Computed values

TASK gives P_Ge close to the GeO2–Ge(001) interface (3.6 Å deep in Ge, measured from interface 1) (remark: one site in one model; shallow levels aren't counted) a stable charge with the Fermi level at the VBM of Ge of 1 e and a stable charge with the Fermi level at the CBM of Ge of -1 e.